AlGaNAs [No. 31] by HSE -> theoretical electronic band gap 0.0 eV
CaBiO2Cl [P21/m] by r2SCAN+D3(BJ) (remark: without LO-TO splitting) -> top zone-centre optical mode 597 cm-1
Sn2PbZnP3Sb [No. 1], under biaxial strain of +1% in the (100) plane by r²SCAN -> E_strain 0.746 meV atom⁻¹, average in-plane normal stress (+ tensile, − compressive) 0.427 GPa
PbSi5C6 [No. 25] by DFT-LDA -> incompressibility 206 GPa
Ni3ZnY2 [No. 166] by PBEsol+SOC -> density of states within about 0.2 eV of the Fermi energy 0.694 states/eV per atom
YGdAl4 [F-43m] by WC -> net magnetization 1.3 μB/atom
GaPdLa2 [No. 38] by r²SCAN -> volume 27 Å3/atom
SnAl4Pt [No. 123] by r²SCAN -> formation energy per atom -0.4 eV per atom
L12 Pt3Ni [No. 221] by PBEsol+DMFT -> theoretical electronic band gap 0.0 eV
BaPt2Al2 [I4/mmm] by GGA-PBEsol -> volume 21 Å3/atom
Rh3Ru [No. 187] by GGA-PBEsol -> θD from the mean sound velocity 453.1 K; vs lab value: Rh0.75Ru0.25 (alloy, Fm-3m): Debye temperature = 396.9 K (calorimetric, from 1.4 to 4.2 K data, low-temperature specific heat)
Mg4HgSTe4 [R3m] by r²SCAN -> volume 32 Å3/atom